First-principles data

Formula & Symmetry & Case & Method & Result \\
\hline
Al5IrNi3Ru & P-1 & P-1 site ordering, fraction of unlike pairs = 33% & DFT (r2SCAN) & mean density of states in a window of roughly ±0.4 eV centred on EF 0.508 states/eV per atom; configurational energy (Cm ordering taken as zero) 1.067 meV atom⁻¹ \\
Fe5Pt4 & I4/mmm & ferromagnetic configuration & DFT (PBEsol) & mean density of states in a window of roughly ±0.4 eV centred on EF 1.070 states/eV per atom; near-EF spin polarization -33.41 %; largest atomic spin magnetic moment 2.741 μB \\
Ca2CuO8PbSi2 & P-3m1 & - & DFT (r2SCAN) & mean density of states in a window of roughly ±0.4 eV centred on EF 0.182 states/eV per atom; near-EF spin polarization -100 %; largest atomic spin magnetic moment 0.733 μB \\
SrIr2In9 & P6/mmm & +2.4% biaxial strain in the (11-20) plane, other dimensions held & SG4 & mean density of states in a window of roughly ±0.4 eV centred on EF 0.344 states/eV per atom \\
FeGe2Mn & Cmmm & - & DFT (PBEsol) & mean density of states in a window of roughly ±0.4 eV centred on EF 0.832 states/eV per atom; near-EF spin polarization -30.16 %; largest atomic spin magnetic moment 0.732 μB; total energy minus that of the P4/mmm configuration in which 67% of pairs are unlike 1.800 meV atom⁻¹ \\
Ca7Bi3O2 & I4/mmm & - & HSEsol & mean density of states in a window of roughly ±0.4 eV centred on EF 0.325 states/eV per atom \\
Al2W2O7 & C2/m & - & HSE03 & mean density of states in a window of roughly ±0.4 eV centred on EF 0.164 states/eV per atom \\
Ir3Mg4Pt4RhZn4 & P-43m & - & SCAN+rVV10 & mean density of states in a window of roughly ±0.4 eV centred on EF 0.292 states/eV per atom \\
GaMg2 & Pnma & - & r²SCAN+rVV10 & mean density of states in a window of roughly ±0.4 eV centred on EF 0.287 states/eV per atom \\
cubic Al3Pu & - & - & r²SCAN+SOC & mean density of states in a window of roughly ±0.4 eV centred on EF 0.932 states/eV per atom; largest atomic spin magnetic moment 5.003 μB; maximum on-site orbital magnetic moment (absolute value) 1.628 μB \\
Ge2Ni2Np & P4/mmm & +1.5% strain applied along the [001] axis & DFT (r2SCAN) & mean density of states in a window of roughly ±0.4 eV centred on EF 1.094 states/eV per atom; near-EF spin polarization -6.35 %; largest atomic spin magnetic moment 3.616 μB; E_strain 1.119 meV atom⁻¹; axial stress under uniaxial loading (tensile positive) 1.292 GPa \\
AuNi5Pt4 & P4/mmm & ferromagnetic configuration & HISS & mean density of states in a window of roughly ±0.4 eV centred on EF 0.297 states/eV per atom; near-EF spin polarization -37.35 %; largest atomic spin magnetic moment 1.357 μB \\